First-principles data

We ran GFN1-xTB (tight binding) on GeSi₅N₈ in I-4, No. 82 (-0.75% axial strain in the [110] direction) (remark: doubtful) and found that its hole conductivity effective mass (directional harmonic mean) is 2.230 m_0.
When K₂SbNbO₆ in Pmm2, No. 25 is calculated with RPBE (remark: doubtful), the hole conductivity effective mass (directional harmonic mean) is 1.253 m_0.